First-principles data

[r²SCAN on HSE06 geometries] diamond cubic Si, divacancy (V2) (V_Si–V_Si), charge +1, spin 1/2, about C2h symmetry, nucleus: Si with 3 Si at 2.33 to 2.34 Å, with the most spin, mean of 2 alike (remark: the ground state is unsure; not the lowest state that a search found; the isotropic part lacks core polarization): ²⁹Si a_iso = -220 MHz, ²⁹Si dipolar hyperfine coupling T (A∥ = a_iso + 2T) = -37.6 MHz